DFT results

Hf3MoS4Te2Se2 (space group Cm) by PET-MAD-S 1.6 (machine-learned potential) => atomic volume 25 Å^3/atom